Relaxed structures from a DFT study of interstitial Mn at the 90° Shockley partial in Si (Fd-3m)

They can include metastable forms and reference structures, such as a clean host or a free molecule. Learned potentials proposed many of the starting structures, and made any amorphous part.

The defect in the dipole's cell (MnSi576, charge -1, net moment 4 μB), relaxed in r2SCAN:
577
Lattice="18.8433 -18.9121 -0.0004 21.0148 18.9121 -0.0003 0 0 15.3992" pbc="T T T"
Si 16.468 -12.985 0.03
Si 23.085 -12.995 0.041
Si 18.68 -12.202 0.03
Si 25.257 -12.159 0.037
Si 11.933 -9.84 0.02
Si 7.473 -6.654 0.042
Si 9.701 -5.786 0.04
Si 30.765 3.403 0.027
Si 30.735 5.813 0.022
Si 32.962 6.677 0.03
Si 26.266 9.041 0.005
Si 28.497 9.861 0.022
Si 15.159 12.176 0.017
Si 21.751 12.206 0.028
Si 17.339 12.994 0.021
Si 23.967 12.992 0.039
Si 21.011 -16.156 0.087
Si 16.578 -15.342 0.062
Si 9.691 -3.371 0.063
Si 31.79 -2.901 0.067
Si 5.064 -2.752 0.098
Si 38.001 -0.393 0.122
Si 35.775 0.418 0.136
Si 35.389 2.769 0.059
Si 8.652 2.897 0.126
Si 4.344 3.565 0.094
Si 17.242 15.344 0.06
Si 23.868 15.353 0.077
Si 19.421 16.154 0.07
Si 4.738 -0.396 0.248
Si 2.481 0.398 0.171
Si 31.415 -0.607 0.382
Si 9.091 0.618 0.529
Si 29.206 -0.629 1.408
Si 11.359 0.628 1.428
Si 15.742 -0.399 1.696
Si 19.867 -3.565 1.842
Si 26.402 -3.562 1.842
Si 13.142 -3.474 1.823
Si 28.626 -2.877 1.79
Si 22.098 -2.782 1.847
Si 15.438 -2.743 1.824
Si 22.405 -0.449 1.849
Si 18.001 0.392 1.767
Si 24.681 0.355 1.812
Si 18.298 2.739 1.823
Si 11.78 2.91 1.784
Si 20.537 3.543 1.842
Si 13.995 3.597 1.806
Si 14.055 5.938 1.843
Si 15.337 -12.198 1.95
Si 15.295 -9.832 1.92
Si 21.942 -9.847 1.92
Si 28.516 -9.794 1.868
Si 17.522 -9.058 1.914
Si 10.819 -9.015 1.947
Si 24.137 -9.036 1.912
Si 30.717 -6.759 1.867
Si 17.543 -6.7 1.877
Si 24.15 -6.692 1.88
Si 32.904 -5.967 1.948
Si 13.08 -5.852 1.875
Si 19.769 -5.918 1.875
Si 26.355 -5.906 1.86
Si 25.003 2.723 1.863
Si 27.348 3.463 1.855
Si 20.642 5.902 1.873
Si 27.373 5.867 1.907
Si 29.626 6.649 1.943
Si 16.262 6.706 1.867
Si 22.876 6.689 1.885
Si 9.688 6.801 1.862
Si 29.617 9.046 1.945
Si 16.277 9.052 1.9
Si 22.904 9.054 1.916
Si 11.895 9.83 1.869
Si 25.135 9.839 1.927
Si 18.476 9.852 1.912
Si 18.435 12.206 1.947
Si 17.701 -16.144 2.001
Si 19.898 -15.353 2.005
Si 13.117 -12.991 1.957
Si 19.789 -12.997 1.963
Si 21.986 -12.201 1.96
Si 10.825 -6.615 1.952
Si 6.317 -5.888 1.973
Si 32.84 -3.633 2.004
Si 6.243 -3.516 2.011
Si 34.987 -2.767 1.988
Si 8.463 -2.65 2.024
Mn 27.039 0.805 2.02
Si 32.025 2.706 1.96
Si 5.442 2.766 2.03
Si 34.23 3.556 1.975
Si 7.571 3.66 2.038
Si 7.51 5.991 1.968
Si 25.107 12.211 1.958
Si 20.635 12.999 1.957
Si 20.53 15.356 1.995
Si 22.729 16.147 2.009
Si 1.412 -0.404 2.092
Si 34.763 -0.403 2.067
Si 32.56 0.383 2.142
Si 39.019 0.406 2.075
Si 5.807 0.418 2.198
Si 8.086 -0.312 2.387
Si 12.376 -0.305 3.421
Si 29.268 0.349 3.602
Si 14.669 0.404 3.596
Si 12.021 -2.647 3.74
Si 19.061 -0.408 3.7
Si 21.302 0.402 3.733
Si 15.006 2.748 3.721
Si 17.23 3.536 3.749
Si 10.778 3.759 3.735
Si 18.626 -9.853 3.845
Si 25.221 -9.824 3.842
Si 20.838 -9.066 3.841
Si 14.178 -9.033 3.843
Si 27.418 -9.042 3.794
Si 14.195 -6.659 3.806
Si 20.854 -6.713 3.806
Si 27.407 -6.719 3.787
Si 29.62 -6.002 3.782
Si 16.443 -5.902 3.797
Si 23.063 -5.92 3.804
Si 29.598 -3.682 3.76
Si 23.144 -3.574 3.778
Si 16.537 -3.542 3.756
Si 18.791 -2.759 3.762
Si 25.35 -2.796 3.781
Si 21.621 2.747 3.763
Si 28.604 2.666 3.764
Si 23.886 3.53 3.78
Si 17.33 5.894 3.786
Si 23.986 5.895 3.804
Si 10.782 6.065 3.774
Si 12.999 6.746 3.772
Si 19.546 6.694 3.8
Si 26.234 6.67 3.821
Si 12.995 9.068 3.79
Si 19.572 9.053 3.831
Si 26.263 9.052 3.847
Si 15.192 9.844 3.829
Si 21.788 9.844 3.843
Si 21.012 -16.156 3.939
Si 16.562 -15.351 3.92
Si 16.457 -12.992 3.885
Si 23.085 -12.995 3.891
Si 18.67 -12.211 3.883
Si 25.257 -12.158 3.886
Si 11.946 -9.819 3.872
Si 7.475 -6.656 3.893
Si 9.703 -5.787 3.89
Si 9.693 -3.372 3.913
Si 5.065 -2.752 3.948
Si 31.72 -2.793 3.896
Si 35.365 2.764 3.925
Si 30.846 3.492 3.874
Si 4.345 3.565 3.944
Si 30.778 5.871 3.874
Si 32.994 6.71 3.882
Si 28.498 9.858 3.873
Si 15.154 12.18 3.868
Si 21.752 12.205 3.877
Si 17.332 13.004 3.875
Si 23.968 12.992 3.888
Si 17.233 15.358 3.917
Si 23.869 15.352 3.927
Si 19.412 16.16 3.927
Si 25.895 -0.508 3.955
Si 31.469 -0.43 4.026
Si 37.945 -0.394 4.01
Si 2.485 0.399 4.023
Si 35.686 0.405 4.048
Si 8.652 2.897 3.976
Si 4.741 -0.396 4.098
Si 9.094 0.618 4.379
Si 27.967 -0.661 5.226
Si 11.363 0.628 5.276
Si 15.737 -0.401 5.55
Si 17.995 0.39 5.621
Si 24.553 0.387 5.65
Si 11.782 2.91 5.633
Si 28.514 -9.794 5.718
Si 30.715 -6.771 5.703
Si 17.541 -6.7 5.729
Si 24.11 -6.739 5.736
Si 26.312 -6.002 5.724
Si 13.078 -5.855 5.727
Si 19.768 -5.914 5.727
Si 26.334 -3.691 5.698
Si 19.864 -3.557 5.696
Si 13.14 -3.475 5.675
Si 28.503 -2.906 5.651
Si 22.09 -2.755 5.697
Si 15.437 -2.745 5.676
Si 22.33 -0.405 5.662
Si 18.294 2.738 5.672
Si 24.986 2.716 5.688
Si 27.309 3.433 5.656
Si 20.532 3.541 5.69
Si 13.998 3.596 5.654
Si 27.362 5.83 5.716
Si 14.056 5.937 5.692
Si 20.64 5.901 5.721
Si 16.263 6.704 5.714
Si 22.874 6.689 5.73
Si 9.687 6.801 5.711
Si 16.278 9.05 5.747
Si 11.895 9.822 5.711
Si 13.099 -13.006 5.817
Si 19.782 -13.006 5.814
Si 15.324 -12.208 5.807
Si 21.977 -12.216 5.811
Si 21.925 -9.868 5.772
Si 15.29 -9.839 5.774
Si 17.518 -9.062 5.767
Si 24.118 -9.071 5.766
Si 10.814 -9.021 5.8
Si 10.823 -6.62 5.805
Si 6.317 -5.889 5.823
Si 32.885 -5.938 5.778
Si 32.809 -3.591 5.817
Si 34.96 -2.752 5.842
Si 34.196 3.536 5.845
Si 7.509 5.991 5.818
Si 29.609 6.632 5.792
Si 29.612 9.035 5.799
Si 22.903 9.054 5.762
Si 25.134 9.841 5.774
Si 18.476 9.851 5.759
Si 18.434 12.207 5.793
Si 25.107 12.212 5.808
Si 20.635 12.998 5.805
Si 20.529 15.354 5.844
Si 17.697 -16.149 5.853
Si 19.893 -15.359 5.856
Si 6.244 -3.516 5.86
Si 8.464 -2.65 5.873
Si 1.414 -0.406 5.939
Si 39.022 0.405 5.925
Si 31.971 2.698 5.851
Si 5.444 2.766 5.88
Si 7.572 3.659 5.888
Si 22.728 16.145 5.858
Si 34.547 -0.41 5.965
Si 5.809 0.418 6.048
Si 32.228 0.338 6.096
Si 8.089 -0.312 6.237
Si 12.376 -0.305 7.274
Si 27.777 0.334 7.364
Si 14.667 0.404 7.451
Si 27.405 -6.749 7.645
Si 29.612 -6.031 7.61
Si 16.436 -5.909 7.65
Si 29.596 -3.719 7.574
Si 23.147 -3.553 7.629
Si 16.532 -3.547 7.61
Si 18.786 -2.759 7.617
Si 25.357 -2.764 7.607
Si 12.02 -2.646 7.591
Si 19.05 -0.406 7.565
Si 25.547 -0.401 7.594
Si 21.289 0.405 7.592
Si 28.362 2.643 7.61
Si 15.005 2.748 7.572
Si 21.617 2.75 7.613
Si 17.229 3.535 7.6
Si 23.883 3.539 7.614
Si 10.781 3.759 7.584
Si 17.33 5.893 7.634
Si 10.783 6.065 7.624
Si 13.001 6.746 7.621
Si 19.546 6.693 7.649
Si 26.239 6.656 7.649
Si 12.995 9.069 7.637
Si 16.456 -12.995 7.736
Si 23.083 -13 7.743
Si 18.67 -12.211 7.733
Si 25.255 -12.166 7.739
Si 11.924 -9.852 7.724
Si 18.627 -9.852 7.697
Si 25.217 -9.835 7.695
Si 14.161 -9.053 7.694
Si 20.838 -9.062 7.692
Si 27.416 -9.064 7.654
Si 7.473 -6.658 7.743
Si 14.185 -6.673 7.657
Si 20.854 -6.706 7.659
Si 23.063 -5.907 7.656
Si 9.702 -5.788 7.741
Si 30.711 3.374 7.743
Si 30.712 5.792 7.732
Si 23.982 5.9 7.651
Si 32.944 6.661 7.736
Si 26.262 9.041 7.689
Si 19.572 9.053 7.68
Si 21.789 9.843 7.691
Si 15.19 9.852 7.668
Si 28.495 9.856 7.723
Si 15.147 12.192 7.697
Si 21.752 12.204 7.725
Si 17.329 13.004 7.719
Si 23.968 12.991 7.737
Si 21.011 -16.159 7.788
Si 16.559 -15.354 7.77
Si 9.693 -3.372 7.763
Si 31.733 -2.865 7.772
Si 5.065 -2.753 7.797
Si 37.922 -0.398 7.834
Si 35.362 2.759 7.776
Si 8.655 2.897 7.825
Si 4.344 3.561 7.794
Si 17.224 15.357 7.759
Si 23.869 15.351 7.776
Si 19.406 16.157 7.77
Si 4.742 -0.397 7.947
Si 2.485 0.396 7.871
Si 35.653 0.397 7.866
Si 31.245 -0.588 8.116
Si 9.097 0.619 8.229
Si 28.992 -0.617 9.09
Si 11.365 0.629 9.129
Si 15.735 -0.399 9.407
Si 30.715 -6.771 9.546
Si 19.867 -3.554 9.549
Si 26.394 -3.592 9.529
Si 13.139 -3.477 9.526
Si 28.607 -2.896 9.492
Si 15.435 -2.744 9.529
Si 22.334 -0.396 9.528
Si 17.991 0.392 9.485
Si 24.562 0.41 9.528
Si 18.294 2.74 9.525
Si 11.784 2.911 9.485
Si 20.532 3.544 9.543
Si 27.258 3.488 9.541
Si 13.999 3.597 9.506
Si 14.057 5.938 9.542
Si 21.938 -9.852 9.621
Si 15.286 -9.844 9.623
Si 28.517 -9.804 9.574
Si 17.515 -9.063 9.616
Si 10.81 -9.026 9.65
Si 24.133 -9.045 9.614
Si 17.539 -6.701 9.581
Si 24.142 -6.703 9.581
Si 32.898 -5.972 9.635
Si 13.075 -5.857 9.578
Si 19.767 -5.911 9.58
Si 26.346 -5.93 9.56
Si 22.094 -2.748 9.552
Si 24.959 2.746 9.55
Si 20.639 5.903 9.572
Si 27.337 5.863 9.586
Si 29.594 6.629 9.647
Si 16.264 6.706 9.561
Si 22.873 6.693 9.581
Si 9.689 6.794 9.565
Si 29.608 9.032 9.649
Si 16.277 9.053 9.589
Si 22.902 9.056 9.613
Si 11.895 9.821 9.559
Si 18.477 9.85 9.608
Si 25.135 9.835 9.621
Si 18.433 12.205 9.639
Si 17.699 -16.148 9.699
Si 19.896 -15.356 9.703
Si 13.09 -13.019 9.663
Si 19.787 -13.001 9.663
Si 15.316 -12.214 9.654
Si 21.983 -12.206 9.661
Si 10.821 -6.622 9.654
Si 6.317 -5.89 9.672
Si 32.832 -3.641 9.681
Si 6.244 -3.518 9.709
Si 34.969 -2.76 9.691
Si 8.464 -2.65 9.723
Si 31.957 2.66 9.688
Si 5.445 2.764 9.729
Si 34.178 3.523 9.687
Si 7.573 3.657 9.738
Si 7.51 5.988 9.669
Si 25.108 12.207 9.655
Si 20.634 12.996 9.653
Si 20.527 15.353 9.689
Si 22.727 16.143 9.705
Si 1.404 -0.408 9.78
Si 34.605 -0.411 9.82
Si 39.005 0.401 9.757
Si 5.813 0.417 9.895
Si 32.321 0.315 9.964
Si 8.091 -0.312 10.085
Si 12.377 -0.304 11.127
Si 28.03 0.313 11.127
Si 14.67 0.406 11.308
Si 29.63 -3.735 11.433
Si 12.019 -2.646 11.442
Si 19.058 -0.407 11.424
Si 25.738 -0.402 11.356
Si 28.402 2.652 11.442
Si 15.007 2.75 11.425
Si 10.78 3.757 11.436
Si 18.631 -9.848 11.545
Si 25.22 -9.827 11.542
Si 14.162 -9.051 11.543
Si 20.844 -9.055 11.54
Si 27.415 -9.047 11.498
Si 14.187 -6.672 11.507
Si 20.867 -6.697 11.506
Si 27.409 -6.726 11.487
Si 29.626 -6.041 11.469
Si 16.437 -5.908 11.501
Si 23.079 -5.892 11.502
Si 16.534 -3.546 11.461
Si 23.177 -3.537 11.472
Si 18.788 -2.757 11.47
Si 25.397 -2.742 11.452
Si 21.3 0.408 11.457
Si 21.611 2.755 11.473
Si 17.233 3.538 11.455
Si 23.869 3.553 11.477
Si 17.33 5.897 11.486
Si 23.975 5.911 11.51
Si 10.783 6.062 11.477
Si 13 6.747 11.471
Si 19.549 6.691 11.503
Si 26.228 6.676 11.516
Si 12.996 9.069 11.486
Si 19.573 9.05 11.531
Si 26.258 9.054 11.549
Si 15.196 9.837 11.521
Si 21.79 9.841 11.544
Si 21.015 -16.157 11.634
Si 16.561 -15.352 11.614
Si 16.458 -12.993 11.582
Si 23.086 -12.996 11.591
Si 18.672 -12.207 11.581
Si 25.257 -12.161 11.587
Si 11.926 -9.85 11.572
Si 7.473 -6.656 11.593
Si 9.701 -5.787 11.59
Si 9.692 -3.372 11.613
Si 31.768 -2.888 11.625
Si 5.064 -2.754 11.644
Si 35.364 2.757 11.617
Si 30.73 3.381 11.584
Si 4.346 3.564 11.642
Si 30.721 5.796 11.577
Si 32.949 6.665 11.582
Si 28.494 9.858 11.573
Si 15.158 12.17 11.554
Si 21.752 12.202 11.574
Si 17.334 12.999 11.569
Si 23.969 12.986 11.586
Si 23.869 15.347 11.623
Si 17.234 15.352 11.608
Si 19.413 16.155 11.619
Si 37.946 -0.397 11.689
Si 2.49 0.398 11.707
Si 35.689 0.399 11.721
Si 8.652 2.896 11.676
Si 4.743 -0.397 11.79
Si 31.33 -0.603 11.959
Si 9.092 0.617 12.079
Si 29.094 -0.607 12.97
Si 11.359 0.627 12.979
Si 28.633 -2.879 13.338
Si 15.745 -0.399 13.261
Si 18.007 0.391 13.345
Si 24.686 0.411 13.304
Si 11.782 2.909 13.335
Si 28.515 -9.794 13.42
Si 30.724 -6.777 13.405
Si 17.547 -6.697 13.429
Si 24.151 -6.694 13.429
Si 13.076 -5.854 13.426
Si 19.777 -5.906 13.427
Si 26.355 -5.915 13.41
Si 26.417 -3.574 13.382
Si 13.14 -3.475 13.375
Si 19.884 -3.548 13.395
Si 15.436 -2.743 13.378
Si 22.116 -2.74 13.393
Si 22.425 -0.394 13.354
Si 18.299 2.74 13.382
Si 24.989 2.749 13.388
Si 20.539 3.54 13.407
Si 27.285 3.48 13.377
Si 13.996 3.6 13.356
Si 14.055 5.941 13.394
Si 20.641 5.9 13.43
Si 27.351 5.857 13.432
Si 16.263 6.706 13.415
Si 22.875 6.691 13.444
Si 9.687 6.801 13.412
Si 16.278 9.051 13.447
Si 11.897 9.817 13.413
Si 17.709 -16.144 13.543
Si 13.098 -13.013 13.509
Si 19.792 -12.996 13.51
Si 15.323 -12.209 13.501
Si 21.988 -12.201 13.508
Si 15.291 -9.84 13.471
Si 21.943 -9.847 13.469
Si 17.52 -9.058 13.465
Si 10.813 -9.022 13.498
Si 24.137 -9.038 13.462
Si 10.822 -6.62 13.503
Si 32.911 -5.986 13.487
Si 6.315 -5.888 13.522
Si 32.859 -3.659 13.53
Si 34.987 -2.763 13.543
Si 31.975 2.665 13.529
Si 34.194 3.528 13.53
Si 7.509 5.991 13.518
Si 29.603 6.634 13.492
Si 29.611 9.036 13.497
Si 22.902 9.055 13.47
Si 18.478 9.848 13.458
Si 25.135 9.835 13.482
Si 18.437 12.202 13.49
Si 25.106 12.209 13.511
Si 20.637 12.994 13.503
Si 20.532 15.35 13.539
Si 19.903 -15.351 13.55
Si 6.241 -3.516 13.559
Si 8.462 -2.65 13.573
Si 1.43 -0.405 13.623
Si 39.049 0.41 13.595
Si 5.442 2.765 13.579
Si 7.571 3.659 13.587
Si 22.731 16.143 13.553
Si 34.645 -0.41 13.674
Si 5.803 0.417 13.746
Si 32.368 0.323 13.803
Si 8.084 -0.312 13.936
Si 12.372 -0.305 14.973
Si 28.054 0.331 15
Si 25.755 -0.396 15.211
Si 14.662 0.407 15.151
Si 27.416 -9.042 15.348
Si 27.411 -6.719 15.337
Si 29.629 -6.037 15.322
Si 16.441 -5.905 15.347
Si 23.082 -5.892 15.349
Si 29.64 -3.729 15.284
Si 16.54 -3.543 15.307
Si 23.18 -3.539 15.318
Si 18.797 -2.757 15.314
Si 25.398 -2.737 15.305
Si 12.018 -2.646 15.29
Si 19.108 -0.41 15.271
Si 21.377 0.393 15.299
Si 21.642 2.743 15.329
Si 28.44 2.669 15.291
Si 15.004 2.75 15.273
Si 17.227 3.539 15.304
Si 23.906 3.529 15.33
Si 10.778 3.759 15.284
Si 17.328 5.897 15.338
Si 10.782 6.065 15.324
Si 12.999 6.75 15.324
Si 12.994 9.073 15.343
Si 18.636 -9.844 15.393
Si 25.221 -9.824 15.391
Si 20.848 -9.053 15.389
Si 14.168 -9.045 15.391
Si 14.191 -6.666 15.354
Si 20.87 -6.697 15.354
Si 23.992 5.895 15.364
Si 19.545 6.696 15.353
Si 26.245 6.655 15.37
Si 19.572 9.055 15.383
Si 15.194 9.841 15.378
Si 21.788 9.845 15.396
